C3Nb2VW in R3m, No. 160, neutral native niobium interstitial, supercell of 28 atoms by HSEsol (remark: doubtful: a label or description may not fit the structure that was computed) -> electronic DOS in a window of about ±0.4 eV centered on the Fermi energy 0.336 states/eV per atom
CaLa9Y2 in P4/mmm, No. 123, neutral lanthanum-site vacancy (site 4 of 4), supercell of 24 atoms by r²SCAN+SOC -> electronic DOS in a window of about ±0.4 eV centered on the Fermi energy 1.450 states/eV per atom
MoSi2V5 in P-4m2, No. 115, iron replacing vanadium (site 1 of 2), 1 out of 20 by GGA-PBEsol -> electronic DOS in a window of about ±0.4 eV centered on the Fermi energy 0.927 states/eV per atom
HfPt2S10Ta2 in P-1, No. 2, arsenic replacing sulfur (next to 1 Hf and 2 Ta), 1 out of 20 by HISS+SOC -> electronic DOS in a window of about ±0.4 eV centered on the Fermi energy 0.211 states/eV per atom
Al7Cu in P4/mmm, No. 123, gold replacing copper, 1 out of 4 by HSE (remark: doubtful) -> electronic DOS in a window of about ±0.4 eV centered on the Fermi energy 0.296 states/eV per atom
OPo2S3 in Pn-3m, No. 224 by r²SCAN -> electronic DOS in a window of about ±0.4 eV centered on the Fermi energy 0.277 states/eV per atom
WTi2SiC4 in Pm, neutral W vacancy (site 2 of 2), 32-atom cell by GGA-PBEsol -> electronic DOS in a window of about ±0.4 eV centered on the Fermi energy 0.279 states/eV per atom
AgAl4Ca2Ga3 in P-4m2, No. 115, neutral native calcium interstitial, supercell of 30 atoms by HSE -> electronic DOS in a window of about ±0.4 eV centered on the Fermi energy 0.228 states/eV per atom